La3RhSn (Pnma) | DFT-r2SCAN | largest atomic moment: 0.03 μB | magnetisation: 0.02 T | size of the spin polarisation at Fermi level: 0.00 %